Relaxed structures from a DFT study of interstitial S at the 1/2⟨110⟩ 60° dislocation in Pt (Fm-3m)

They can include metastable forms and reference structures, such as a clean host or a free molecule. Learned potentials proposed many of the starting structures, and made any amorphous part.

The host after the guest has left (Pt630), relaxed in PBEsol with the first 432 atoms held:
630
Lattice="42.2779 0 -0.6929 1.1936 27.1104 0.6847 0 0 8.3149" pbc="T T T"
Pt 19.886 1.14 -0.294
Pt 40.86 10.074 -0.264
Pt 42.398 12.442 -0.335
Pt 14.929 1.365 -0.198
Pt 28.166 5.28 -0.194
Pt 23.306 5.441 -0.23
Pt 25.012 7.633 -0.173
Pt 39.349 7.726 -0.17
Pt 36.134 9.88 -0.16
Pt 41.211 3.319 -0.053
Pt 33.006 5.25 -0.098
Pt 37.839 5.403 -0.083
Pt 29.799 7.508 -0.136
Pt 34.577 7.553 -0.115
Pt 31.403 9.778 -0.118
Pt 26.667 9.852 -0.117
Pt 23.578 12.271 -0.046
Pt 20.491 14.74 0.061
Pt 22.11 16.962 0.119
Pt 6.497 8.136 0.16
Pt 19.104 19.406 0.208
Pt 20.867 21.591 0.25
Pt 3.283 10.302 0.276
Pt 1.832 7.935 0.397
Pt 19.376 26.111 0.375
Pt 3.902 3.552 0.641
Pt 0.425 5.613 0.55
Pt 2.385 1.282 0.67
Pt 5.384 5.79 0.67
Pt 7.409 1.505 0.841
Pt 22.359 1.022 1.047
Pt 17.409 1.259 1.143
Pt 24.053 3.176 1.091
Pt 40.049 12.33 1.115
Pt 41.607 14.702 1.062
Pt 12.444 1.446 1.191
Pt 19.124 3.394 1.151
Pt 9.064 3.68 1.159
Pt 30.59 5.237 1.244
Pt 25.738 5.352 1.16
Pt 20.866 5.542 1.173
Pt 15.929 5.752 1.247
Pt 27.405 7.556 1.227
Pt 22.625 7.728 1.214
Pt 41.734 7.829 1.162
Pt 38.498 9.97 1.181
Pt 14.135 3.605 1.255
Pt 35.419 5.313 1.308
Pt 40.266 5.507 1.277
Pt 10.762 5.854 1.346
Pt 32.19 7.507 1.269
Pt 36.963 7.631 1.253
Pt 17.899 7.949 1.26
Pt 13.284 8.148 1.343
Pt 29.034 9.793 1.27
Pt 33.769 9.811 1.255
Pt 24.306 9.941 1.27
Pt 19.616 10.17 1.302
Pt 25.925 12.167 1.324
Pt 42.171 1.156 1.377
Pt 38.747 3.204 1.353
Pt 8.763 8.133 1.436
Pt 14.958 10.408 1.369
Pt 21.236 12.392 1.36
Pt 16.558 12.638 1.411
Pt 22.828 14.614 1.423
Pt 2.049 26.11 1.411
Pt 7.009 26.345 1.436
Pt 10.299 10.499 1.458
Pt 11.866 12.784 1.473
Pt 18.149 14.861 1.467
Pt 13.451 15.044 1.499
Pt 8.742 15.061 1.545
Pt 19.773 17.083 1.526
Pt 15.062 17.283 1.539
Pt 10.327 17.362 1.539
Pt 7.154 19.589 1.536
Pt 3.893 21.74 1.505
Pt 8.726 21.892 1.52
Pt 5.439 24.047 1.453
Pt 5.625 10.413 1.583
Pt 7.17 12.741 1.56
Pt 4.032 14.919 1.631
Pt 5.595 17.263 1.58
Pt 21.477 19.298 1.577
Pt 2.381 19.417 1.591
Pt 16.719 19.502 1.596
Pt 11.931 19.631 1.558
Pt 13.566 21.857 1.617
Pt 10.327 24.161 1.561
Pt 4.186 8.041 1.68
Pt 0.937 10.184 1.742
Pt 2.468 12.557 1.679
Pt 0.869 17.07 1.684
Pt 18.426 21.693 1.653
Pt 20.14 23.853 1.695
Pt 15.229 24.049 1.711
Pt 21.849 25.993 1.715
Pt 11.971 26.372 1.709
Pt 16.908 26.219 1.792
Pt 2.878 5.714 1.933
Pt 1.406 3.435 2.005
Pt 4.893 1.414 2.082
Pt 6.46 3.672 2.175
Pt 42.398 12.442 2.437
Pt 19.886 1.14 2.478
Pt 9.943 1.492 2.474
Pt 21.594 3.28 2.498
Pt 23.306 5.441 2.541
Pt 40.859 10.074 2.507
Pt 14.929 1.365 2.573
Pt 16.637 3.508 2.587
Pt 28.166 5.28 2.577
Pt 18.411 5.65 2.59
Pt 8.079 5.824 2.644
Pt 29.799 7.508 2.636
Pt 25.012 7.633 2.599
Pt 39.349 7.726 2.602
Pt 20.252 7.835 2.617
Pt 36.134 9.88 2.612
Pt 41.211 3.319 2.719
Pt 11.615 3.668 2.662
Pt 33.006 5.25 2.674
Pt 37.839 5.403 2.688
Pt 13.394 5.828 2.683
Pt 34.577 7.553 2.657
Pt 15.576 8.061 2.684
Pt 31.403 9.778 2.654
Pt 26.667 9.852 2.654
Pt 21.955 10.049 2.667
Pt 17.285 10.295 2.717
Pt 23.578 12.271 2.726
Pt 11.017 8.177 2.773
Pt 12.629 10.482 2.798
Pt 18.898 12.518 2.77
Pt 14.214 12.732 2.826
Pt 20.491 14.74 2.833
Pt 2.986 23.939 2.84
Pt 4.534 26.236 2.789
Pt 6.497 8.136 2.932
Pt 7.97 10.47 2.898
Pt 9.519 12.784 2.899
Pt 15.803 14.967 2.87
Pt 11.096 15.078 2.904
Pt 22.11 16.962 2.891
Pt 17.423 17.193 2.923
Pt 7.96 17.331 2.938
Pt 12.695 17.344 2.923
Pt 4.767 19.512 2.939
Pt 9.541 19.634 2.925
Pt 1.466 21.637 2.916
Pt 6.312 21.83 2.886
Pt 11.142 21.902 2.95
Pt 7.883 24.131 2.87
Pt 9.486 26.403 2.935
Pt 3.283 10.302 3.048
Pt 4.817 12.664 3.001
Pt 6.387 15.004 2.968
Pt 3.231 17.173 3.01
Pt 19.104 19.406 2.98
Pt 14.325 19.58 2.967
Pt 20.867 21.591 3.021
Pt 15.994 21.783 3.035
Pt 12.779 24.121 3.044
Pt 1.679 14.814 3.077
Pt 17.681 23.958 3.103
Pt 19.376 26.111 3.147
Pt 1.832 7.935 3.169
Pt 14.443 26.308 3.173
Pt 0.425 5.613 3.322
Pt 2.385 1.282 3.441
Pt 3.902 3.552 3.412
Pt 5.385 5.79 3.442
Pt 7.409 1.505 3.613
Pt 22.359 1.022 3.818
Pt 41.607 14.702 3.833
Pt 17.409 1.259 3.915
Pt 24.053 3.176 3.863
Pt 19.124 3.394 3.923
Pt 9.064 3.68 3.931
Pt 25.738 5.352 3.931
Pt 20.866 5.543 3.944
Pt 41.734 7.829 3.933
Pt 40.049 12.33 3.886
Pt 12.444 1.446 3.963
Pt 14.135 3.605 4.027
Pt 30.59 5.237 4.016
Pt 40.266 5.507 4.048
Pt 15.929 5.752 4.018
Pt 32.19 7.507 4.04
Pt 27.405 7.556 3.998
Pt 36.963 7.631 4.025
Pt 22.625 7.728 3.986
Pt 17.9 7.949 4.032
Pt 29.034 9.793 4.042
Pt 33.769 9.811 4.026
Pt 24.306 9.941 4.042
Pt 38.498 9.97 3.953
Pt 42.171 1.156 4.149
Pt 38.747 3.204 4.125
Pt 35.419 5.313 4.079
Pt 10.763 5.854 4.118
Pt 13.284 8.148 4.114
Pt 19.616 10.17 4.074
Pt 14.958 10.408 4.14
Pt 25.925 12.167 4.095
Pt 21.236 12.392 4.132
Pt 8.763 8.133 4.208
Pt 10.299 10.499 4.23
Pt 16.558 12.638 4.183
Pt 11.866 12.784 4.245
Pt 22.828 14.614 4.195
Pt 18.149 14.861 4.239
Pt 5.439 24.047 4.225
Pt 2.049 26.11 4.182
Pt 7.009 26.345 4.208
Pt 7.17 12.741 4.331
Pt 13.451 15.044 4.271
Pt 8.742 15.061 4.316
Pt 19.773 17.083 4.298
Pt 15.062 17.283 4.311
Pt 10.327 17.362 4.311
Pt 21.477 19.298 4.349
Pt 7.153 19.589 4.308
Pt 11.931 19.631 4.33
Pt 3.893 21.74 4.277
Pt 8.726 21.892 4.292
Pt 10.327 24.161 4.332
Pt 5.625 10.413 4.355
Pt 2.468 12.557 4.45
Pt 4.032 14.919 4.403
Pt 5.595 17.263 4.352
Pt 2.381 19.417 4.362
Pt 16.719 19.502 4.367
Pt 18.426 21.693 4.425
Pt 13.566 21.857 4.389
Pt 4.186 8.041 4.452
Pt 0.937 10.184 4.514
Pt 0.869 17.07 4.456
Pt 20.14 23.853 4.467
Pt 15.229 24.049 4.482
Pt 21.849 25.992 4.487
Pt 11.971 26.372 4.48
Pt 16.908 26.219 4.564
Pt 2.878 5.714 4.705
Pt 1.406 3.435 4.777
Pt 4.894 1.414 4.854
Pt 6.46 3.672 4.947
Pt 19.886 1.14 5.25
Pt 9.943 1.492 5.246
Pt 42.398 12.442 5.208
Pt 14.929 1.365 5.345
Pt 21.594 3.28 5.27
Pt 28.166 5.28 5.349
Pt 23.306 5.441 5.313
Pt 40.859 10.074 5.279
Pt 16.638 3.508 5.359
Pt 11.615 3.668 5.433
Pt 33.006 5.25 5.445
Pt 18.412 5.65 5.362
Pt 8.079 5.824 5.416
Pt 29.799 7.508 5.408
Pt 25.012 7.633 5.37
Pt 34.577 7.553 5.428
Pt 39.349 7.726 5.373
Pt 20.252 7.835 5.389
Pt 31.403 9.778 5.425
Pt 26.667 9.852 5.426
Pt 36.134 9.88 5.384
Pt 21.955 10.049 5.439
Pt 41.211 3.319 5.491
Pt 37.839 5.403 5.46
Pt 13.394 5.828 5.455
Pt 15.576 8.061 5.456
Pt 11.017 8.177 5.545
Pt 17.285 10.295 5.489
Pt 23.578 12.271 5.498
Pt 18.898 12.518 5.542
Pt 12.629 10.482 5.569
Pt 14.214 12.732 5.597
Pt 20.491 14.74 5.604
Pt 15.803 14.967 5.641
Pt 2.986 23.939 5.612
Pt 7.883 24.131 5.642
Pt 4.534 26.236 5.56
Pt 6.497 8.136 5.703
Pt 7.97 10.47 5.67
Pt 9.519 12.784 5.67
Pt 6.387 15.004 5.739
Pt 11.096 15.078 5.675
Pt 22.11 16.962 5.663
Pt 17.423 17.193 5.695
Pt 7.96 17.331 5.71
Pt 12.695 17.344 5.695
Pt 4.767 19.512 5.711
Pt 9.541 19.634 5.697
Pt 14.325 19.58 5.739
Pt 1.465 21.637 5.688
Pt 6.312 21.83 5.658
Pt 11.142 21.902 5.722
Pt 9.486 26.403 5.706
Pt 3.283 10.302 5.819
Pt 4.817 12.664 5.772
Pt 1.679 14.814 5.848
Pt 3.231 17.173 5.782
Pt 19.104 19.406 5.751
Pt 20.867 21.591 5.793
Pt 15.994 21.783 5.807
Pt 12.779 24.121 5.815
Pt 1.832 7.935 5.94
Pt 17.68 23.958 5.875
Pt 19.376 26.111 5.919
Pt 14.443 26.308 5.944
Pt 0.425 5.613 6.093
Pt 2.385 1.282 6.213
Pt 3.902 3.552 6.184
Pt 5.385 5.79 6.213
Pt 7.409 1.505 6.384
Pt 22.359 1.022 6.59
Pt 24.053 3.176 6.634
Pt 41.607 14.702 6.605
Pt 17.409 1.259 6.687
Pt 12.444 1.446 6.735
Pt 19.124 3.394 6.695
Pt 9.064 3.68 6.702
Pt 25.738 5.352 6.703
Pt 20.866 5.543 6.716
Pt 41.734 7.829 6.705
Pt 38.498 9.97 6.725
Pt 40.049 12.33 6.658
Pt 14.135 3.605 6.798
Pt 30.59 5.237 6.788
Pt 40.266 5.507 6.82
Pt 15.929 5.752 6.79
Pt 32.19 7.507 6.812
Pt 27.405 7.556 6.77
Pt 36.963 7.631 6.797
Pt 22.625 7.728 6.758
Pt 17.9 7.949 6.803
Pt 29.034 9.793 6.814
Pt 33.769 9.811 6.798
Pt 24.306 9.941 6.814
Pt 19.616 10.17 6.846
Pt 42.171 1.156 6.921
Pt 38.747 3.204 6.897
Pt 35.419 5.313 6.851
Pt 10.762 5.854 6.889
Pt 13.284 8.148 6.886
Pt 14.958 10.408 6.912
Pt 25.925 12.167 6.867
Pt 21.236 12.392 6.904
Pt 8.763 8.133 6.98
Pt 10.299 10.499 7.002
Pt 16.558 12.638 6.954
Pt 11.866 12.784 7.017
Pt 22.828 14.614 6.966
Pt 18.149 14.861 7.011
Pt 13.451 15.044 7.042
Pt 3.893 21.74 7.048
Pt 5.439 24.047 6.996
Pt 2.049 26.11 6.954
Pt 7.009 26.345 6.979
Pt 5.625 10.413 7.126
Pt 7.17 12.741 7.103
Pt 8.742 15.061 7.088
Pt 19.773 17.083 7.07
Pt 5.595 17.263 7.123
Pt 15.062 17.283 7.083
Pt 10.327 17.362 7.083
Pt 21.477 19.298 7.12
Pt 2.381 19.417 7.134
Pt 16.719 19.502 7.139
Pt 7.153 19.589 7.08
Pt 11.931 19.631 7.101
Pt 8.726 21.892 7.063
Pt 10.327 24.161 7.104
Pt 4.186 8.041 7.224
Pt 2.468 12.557 7.222
Pt 4.032 14.919 7.174
Pt 0.869 17.07 7.227
Pt 18.426 21.693 7.196
Pt 13.566 21.857 7.16
Pt 20.14 23.853 7.239
Pt 0.937 10.184 7.286
Pt 15.229 24.049 7.254
Pt 21.849 25.992 7.259
Pt 16.908 26.219 7.336
Pt 11.971 26.372 7.252
Pt 1.406 3.435 7.549
Pt 2.878 5.714 7.477
Pt 4.893 1.414 7.625
Pt 6.46 3.672 7.718
Pt 9.943 1.492 8.018
Pt 21.594 3.28 8.042
Pt 16.637 3.508 8.131
Pt 18.411 5.65 8.134
Pt 11.615 3.668 8.205
Pt 8.079 5.824 8.187
Pt 13.393 5.828 8.227
Pt 20.252 7.835 8.16
Pt 15.576 8.061 8.227
Pt 21.955 10.049 8.211
Pt 11.017 8.177 8.317
Pt 17.285 10.295 8.261
Pt 12.629 10.482 8.341
Pt 18.898 12.518 8.314
Pt 4.533 26.236 8.332
Pt 7.97 10.47 8.442
Pt 14.214 12.732 8.369
Pt 9.519 12.784 8.442
Pt 15.803 14.967 8.413
Pt 11.096 15.078 8.447
Pt 6.312 21.83 8.429
Pt 2.986 23.939 8.384
Pt 7.883 24.131 8.414
Pt 4.817 12.664 8.544
Pt 6.387 15.004 8.511
Pt 17.423 17.193 8.467
Pt 7.96 17.331 8.482
Pt 12.695 17.344 8.467
Pt 4.767 19.512 8.483
Pt 9.541 19.634 8.468
Pt 14.325 19.58 8.511
Pt 1.465 21.637 8.46
Pt 11.142 21.902 8.493
Pt 9.485 26.403 8.478
Pt 1.679 14.814 8.62
Pt 3.231 17.173 8.554
Pt 15.994 21.783 8.578
Pt 17.68 23.958 8.647
Pt 12.779 24.121 8.587
Pt 14.443 26.308 8.716
Pt 24.826 0.915 -0.371
Pt 29.763 0.766 -0.284
Pt 26.505 3.087 -0.288
Pt 39.26 14.588 -0.261
Pt 37.697 12.225 -0.212
Pt 31.407 2.979 -0.137
Pt 28.277 12.093 -0.078
Pt 32.986 12.081 -0.125
Pt 29.861 14.354 -0.054
Pt 34.557 14.402 -0.142
Pt 34.724 0.798 -0.012
Pt 39.684 1.033 0.011
Pt 36.293 3.096 -0.03
Pt 25.168 14.496 0.01
Pt 31.427 16.642 -0.041
Pt 32.96 19.008 -0.021
Pt 26.768 16.726 0.051
Pt 28.439 18.988 0.075
Pt 30.981 21.286 0.073
Pt 23.827 19.183 0.16
Pt 25.808 21.382 0.172
Pt 27.602 23.53 0.164
Pt 29.291 25.691 0.23
Pt 32.673 23.462 0.267
Pt 22.612 23.738 0.269
Pt 24.326 25.875 0.277
Pt 34.326 25.637 0.586
Pt 36.351 21.35 0.762
Pt 37.833 23.591 0.784
Pt 42.799 23.825 0.781
Pt 39.348 25.862 0.753
Pt 41.307 21.53 0.871
Pt 27.291 0.828 1.022
Pt 39.896 19.208 1.02
Pt 38.444 16.843 1.141
Pt 28.954 3.017 1.151
Pt 35.341 12.139 1.223
Pt 36.91 14.48 1.188
Pt 32.249 0.738 1.263
Pt 33.849 3.011 1.325
Pt 30.632 12.061 1.289
Pt 32.208 14.357 1.291
Pt 33.757 16.672 1.29
Pt 35.227 19.006 1.254
Pt 37.199 0.908 1.405
Pt 27.513 14.403 1.366
Pt 29.097 16.655 1.392
Pt 30.705 18.963 1.415
Pt 24.44 16.838 1.475
Pt 26.149 19.072 1.506
Pt 28.345 21.308 1.506
Pt 30.12 23.471 1.531
Pt 33.657 21.318 1.554
Pt 23.323 21.483 1.602
Pt 25.098 23.625 1.603
Pt 26.805 25.77 1.618
Pt 31.791 25.648 1.723
Pt 35.276 23.47 2.025
Pt 36.841 25.729 2.114
Pt 41.839 25.988 2.123
Pt 40.326 23.708 2.188
Pt 42.273 19.315 2.336
Pt 38.855 21.428 2.262
Pt 24.826 0.915 2.401
Pt 40.791 16.96 2.447
Pt 29.763 0.766 2.487
Pt 26.505 3.087 2.484
Pt 39.26 14.588 2.511
Pt 37.54 19.103 2.505
Pt 31.406 2.979 2.635
Pt 32.986 12.081 2.647
Pt 37.696 12.225 2.56
Pt 34.557 14.402 2.63
Pt 36.102 16.731 2.605
Pt 36.293 3.096 2.741
Pt 28.278 12.093 2.694
Pt 29.861 14.354 2.717
Pt 31.428 16.642 2.73
Pt 34.725 0.798 2.76
Pt 39.684 1.034 2.783
Pt 25.168 14.496 2.782
Pt 26.768 16.726 2.822
Pt 28.439 18.987 2.847
Pt 32.96 19.009 2.751
Pt 30.98 21.286 2.844
Pt 23.827 19.183 2.932
Pt 25.807 21.382 2.944
Pt 27.601 23.53 2.936
Pt 32.673 23.462 3.039
Pt 22.611 23.738 3.041
Pt 29.291 25.691 3.003
Pt 24.325 25.875 3.048
Pt 34.327 25.637 3.358
Pt 36.351 21.35 3.533
Pt 39.348 25.862 3.524
Pt 41.307 21.531 3.643
Pt 37.833 23.591 3.556
Pt 42.8 23.825 3.553
Pt 27.292 0.828 3.793
Pt 39.896 19.208 3.792
Pt 28.955 3.017 3.923
Pt 38.444 16.843 3.912
Pt 32.25 0.738 4.034
Pt 35.341 12.139 3.995
Pt 36.91 14.48 3.96
Pt 35.228 19.005 4.026
Pt 33.85 3.011 4.096
Pt 30.632 12.061 4.06
Pt 27.513 14.403 4.138
Pt 32.208 14.357 4.063
Pt 33.757 16.673 4.061
Pt 37.2 0.908 4.177
Pt 29.097 16.655 4.164
Pt 24.44 16.838 4.246
Pt 30.705 18.963 4.187
Pt 26.149 19.072 4.278
Pt 28.348 21.309 4.278
Pt 33.661 21.318 4.327
Pt 30.123 23.471 4.303
Pt 23.323 21.484 4.374
Pt 25.099 23.626 4.375
Pt 26.806 25.77 4.39
Pt 31.793 25.649 4.494
Pt 35.278 23.471 4.797
Pt 36.842 25.73 4.886
Pt 41.84 25.988 4.895
Pt 38.855 21.428 5.034
Pt 40.327 23.708 4.96
Pt 42.273 19.315 5.108
Pt 24.827 0.915 5.172
Pt 40.791 16.96 5.218
Pt 29.764 0.766 5.259
Pt 26.505 3.087 5.255
Pt 37.697 12.225 5.331
Pt 39.26 14.587 5.283
Pt 37.54 19.102 5.277
Pt 31.407 2.979 5.407
Pt 32.986 12.081 5.418
Pt 34.557 14.402 5.401
Pt 36.102 16.73 5.376
Pt 34.726 0.798 5.532
Pt 36.294 3.097 5.513
Pt 28.277 12.093 5.466
Pt 29.861 14.354 5.489
Pt 31.428 16.641 5.502
Pt 32.96 19.008 5.523
Pt 39.685 1.034 5.555
Pt 25.169 14.496 5.553
Pt 26.768 16.726 5.594
Pt 28.439 18.988 5.618
Pt 30.99 21.286 5.616
Pt 23.827 19.184 5.704
Pt 25.81 21.383 5.716
Pt 27.603 23.531 5.707
Pt 32.676 23.463 5.81
Pt 22.612 23.738 5.812
Pt 29.292 25.691 5.774
Pt 24.326 25.875 5.82
Pt 34.328 25.638 6.13
Pt 36.352 21.349 6.306
Pt 37.834 23.591 6.328
Pt 42.8 23.825 6.324
Pt 39.349 25.862 6.296
Pt 41.307 21.53 6.414
Pt 27.292 0.828 6.565
Pt 39.896 19.208 6.563
Pt 28.955 3.017 6.695
Pt 36.91 14.479 6.732
Pt 38.444 16.842 6.684
Pt 32.25 0.738 6.806
Pt 30.632 12.061 6.832
Pt 35.341 12.139 6.767
Pt 32.208 14.356 6.834
Pt 33.757 16.672 6.833
Pt 35.227 19.005 6.797
Pt 37.2 0.908 6.949
Pt 33.85 3.011 6.868
Pt 27.513 14.403 6.909
Pt 29.097 16.655 6.935
Pt 24.441 16.838 7.018
Pt 30.705 18.964 6.958
Pt 26.149 19.072 7.049
Pt 28.349 21.309 7.049
Pt 33.66 21.318 7.097
Pt 23.324 21.484 7.145
Pt 30.123 23.471 7.074
Pt 25.099 23.626 7.146
Pt 26.806 25.77 7.162
Pt 31.793 25.648 7.266
Pt 35.277 23.47 7.569
Pt 40.327 23.708 7.732
Pt 36.842 25.729 7.658
Pt 41.84 25.988 7.666
Pt 38.856 21.428 7.805
Pt 42.273 19.315 7.879
Pt 40.791 16.96 7.99
Pt 37.54 19.102 8.048
Pt 36.102 16.73 8.148

The defect in the perfect supercell (Pt243S), relaxed in PBEsol with the first 33 atoms held:
244
Lattice="21.6026 0 1.3858 12.0015 20.3671 1.3858 0 0 8.3149" pbc="T T T"
Pt 7.201 0 1.386
Pt 4.001 2.263 1.386
Pt 8.801 2.263 1.386
Pt 16.802 6.789 1.386
Pt 6.401 2.263 2.772
Pt 3.2 4.526 2.772
Pt 12.802 4.526 2.772
Pt 22.403 4.526 2.772
Pt 19.202 6.789 2.772
Pt 7.201 0 4.157
Pt 4.001 2.263 4.157
Pt 8.801 2.263 4.157
Pt 16.802 6.789 4.157
Pt 21.603 6.789 4.157
Pt 18.402 9.052 4.157
Pt 6.401 2.263 5.543
Pt 3.2 4.526 5.543
Pt 12.802 4.526 5.543
Pt 22.403 4.526 5.543
Pt 19.202 6.789 5.543
Pt 7.201 0 6.929
Pt 4.001 2.263 6.929
Pt 8.801 2.263 6.929
Pt 16.802 6.789 6.929
Pt 21.603 6.789 6.929
Pt 18.402 9.052 6.929
Pt 6.401 2.263 8.315
Pt 3.2 4.526 8.315
Pt 12.802 4.526 8.315
Pt 22.403 4.526 8.315
Pt 19.202 6.789 8.315
Pt 21.603 6.789 9.701
Pt 18.402 9.052 9.701
Pt 2.416 0.01 1.386
Pt 11.995 0.007 1.384
Pt 16.798 0.043 1.385
Pt 13.596 2.276 1.385
Pt 18.404 2.286 1.384
Pt 5.598 4.517 1.385
Pt 10.403 4.516 1.386
Pt 15.201 4.536 1.386
Pt 7.199 6.767 1.385
Pt 12.007 6.776 1.387
Pt 8.805 9.011 1.387
Pt 13.608 9.046 1.389
Pt 10.43 11.249 1.365
Pt 15.209 11.312 1.388
Pt 12.072 13.574 1.364
Pt 13.638 15.852 1.389
Pt 28.692 13.427 2.646
Pt 30.506 15.999 2.645
Pt 25.531 15.849 2.74
Pt 27.172 18.176 2.739
Pt 0.021 0.03 2.772
Pt 4.808 0.005 2.772
Pt 9.598 0.002 2.77
Pt 14.391 0.031 2.769
Pt 19.209 0.038 2.771
Pt 1.606 2.272 2.772
Pt 11.2 2.262 2.771
Pt 15.999 2.287 2.77
Pt 20.806 2.282 2.772
Pt 8 4.515 2.772
Pt 17.603 4.537 2.771
Pt 4.797 6.771 2.771
Pt 9.604 6.765 2.772
Pt 14.404 6.79 2.772
Pt 23.997 6.78 2.771
Pt 6.395 9.014 2.771
Pt 11.212 9.022 2.773
Pt 20.796 9.047 2.771
Pt 25.583 9.022 2.771
Pt 16.005 9.05 2.773
Pt 27.152 11.241 2.767
Pt 8.003 11.255 2.773
Pt 12.812 11.307 2.775
Pt 17.601 11.312 2.773
Pt 22.384 11.305 2.77
Pt 9.79 13.441 2.783
Pt 14.43 13.579 2.774
Pt 19.197 13.575 2.772
Pt 23.966 13.568 2.77
Pt 16.021 15.847 2.773
Pt 20.792 15.841 2.77
Pt 11.254 15.86 2.774
Pt 12.833 18.123 2.772
Pt 17.611 18.109 2.771
Pt 22.396 18.108 2.77
Pt 32.054 18.179 2.768
Pt 27.814 15.98 4.145
Pt 2.41 0.008 4.159
Pt 11.995 0.006 4.154
Pt 16.798 0.041 4.155
Pt 13.596 2.276 4.156
Pt 18.404 2.285 4.158
Pt 5.599 4.518 4.158
Pt 10.403 4.516 4.157
Pt 15.201 4.536 4.157
Pt 20.005 4.535 4.158
Pt 7.199 6.767 4.158
Pt 12.007 6.776 4.158
Pt 8.805 9.01 4.158
Pt 13.608 9.046 4.159
Pt 23.188 9.042 4.157
Pt 10.433 11.244 4.189
Pt 15.208 11.312 4.159
Pt 19.994 11.31 4.157
Pt 24.771 11.296 4.156
Pt 12.074 13.571 4.187
Pt 16.812 13.578 4.158
Pt 21.583 13.572 4.155
Pt 26.351 13.56 4.154
S 29.603 14.71 4.156
Pt 18.407 15.844 4.157
Pt 23.174 15.841 4.154
Pt 13.638 15.852 4.158
Pt 15.22 18.115 4.158
Pt 20.004 18.107 4.156
Pt 24.792 18.113 4.153
Pt 29.601 18.165 4.155
Pt 0.006 0.008 5.543
Pt 4.806 0.005 5.543
Pt 9.596 0.003 5.541
Pt 14.387 0.031 5.545
Pt 19.206 0.031 5.547
Pt 1.603 2.267 5.543
Pt 11.198 2.262 5.541
Pt 15.998 2.289 5.541
Pt 20.807 2.275 5.545
Pt 8 4.515 5.544
Pt 17.604 4.537 5.543
Pt 4.797 6.777 5.544
Pt 9.605 6.763 5.543
Pt 14.405 6.79 5.543
Pt 23.997 6.781 5.543
Pt 6.398 9.021 5.547
Pt 16.007 9.049 5.543
Pt 20.796 9.046 5.544
Pt 25.584 9.022 5.542
Pt 27.153 11.241 5.546
Pt 17.602 11.312 5.543
Pt 22.384 11.305 5.543
Pt 19.198 13.575 5.542
Pt 23.966 13.568 5.539
Pt 16.024 15.847 5.543
Pt 20.792 15.842 5.541
Pt 12.828 18.118 5.548
Pt 17.611 18.11 5.543
Pt 22.395 18.107 5.54
Pt 32.055 18.178 5.546
Pt 11.216 9.019 5.551
Pt 8.022 11.24 5.566
Pt 12.824 11.299 5.552
Pt 9.627 13.559 5.558
Pt 14.434 13.576 5.55
Pt 11.274 15.847 5.567
Pt 25.532 15.846 5.563
Pt 27.174 18.171 5.563
Pt 28.702 13.421 5.668
Pt 30.515 15.992 5.667
Pt 2.409 0.008 6.928
Pt 11.989 0.009 6.926
Pt 16.785 0.048 6.927
Pt 13.596 2.277 6.928
Pt 18.404 2.284 6.928
Pt 5.598 4.519 6.929
Pt 10.403 4.515 6.929
Pt 15.2 4.537 6.928
Pt 20.005 4.533 6.929
Pt 7.2 6.768 6.929
Pt 12.007 6.776 6.93
Pt 8.818 9.004 6.931
Pt 13.614 9.043 6.931
Pt 23.194 9.044 6.93
Pt 10.425 11.291 6.934
Pt 15.214 11.309 6.931
Pt 19.994 11.309 6.929
Pt 24.778 11.301 6.931
Pt 12.031 13.564 6.934
Pt 16.814 13.578 6.93
Pt 21.581 13.572 6.926
Pt 26.332 13.572 6.944
Pt 13.649 15.841 6.932
Pt 18.407 15.844 6.928
Pt 23.17 15.844 6.93
Pt 27.984 15.858 6.928
Pt 15.219 18.113 6.929
Pt 20.002 18.107 6.927
Pt 24.781 18.119 6.929
Pt 29.585 18.177 6.945
Pt 0.02 0.03 8.315
Pt 4.808 0.005 8.314
Pt 9.596 0.003 8.315
Pt 14.387 0.033 8.306
Pt 19.206 0.031 8.31
Pt 1.606 2.272 8.315
Pt 11.198 2.263 8.315
Pt 15.998 2.289 8.315
Pt 20.806 2.275 8.314
Pt 8 4.515 8.315
Pt 17.603 4.537 8.314
Pt 4.797 6.777 8.313
Pt 9.605 6.764 8.317
Pt 14.405 6.79 8.316
Pt 24 6.785 8.314
Pt 6.398 9.021 8.311
Pt 11.216 9.021 8.313
Pt 16.007 9.049 8.317
Pt 20.797 9.047 8.315
Pt 25.598 9.044 8.314
Pt 8.019 11.243 8.297
Pt 12.823 11.3 8.314
Pt 17.603 11.312 8.316
Pt 22.386 11.306 8.314
Pt 27.196 11.303 8.313
Pt 9.62 13.562 8.315
Pt 14.434 13.576 8.312
Pt 19.197 13.575 8.315
Pt 23.955 13.579 8.311
Pt 28.797 13.567 8.314
Pt 11.273 15.848 8.299
Pt 16.023 15.847 8.317
Pt 20.79 15.841 8.313
Pt 25.573 15.856 8.309
Pt 30.41 15.852 8.314
Pt 12.827 18.118 8.312
Pt 17.61 18.11 8.314
Pt 22.39 18.111 8.312
Pt 27.18 18.129 8.309
Pt 32.011 18.117 8.315
Pt 20.005 4.535 9.7
Pt 23.194 9.044 9.699
Pt 19.994 11.309 9.701
Pt 24.777 11.301 9.695
Pt 16.812 13.577 9.702
Pt 21.581 13.572 9.7
Pt 26.33 13.572 9.676
Pt 18.407 15.844 9.701
Pt 23.17 15.843 9.692
Pt 27.977 15.861 9.685
Pt 15.22 18.114 9.7
Pt 20.002 18.107 9.7
Pt 24.78 18.121 9.691
Pt 29.583 18.179 9.676
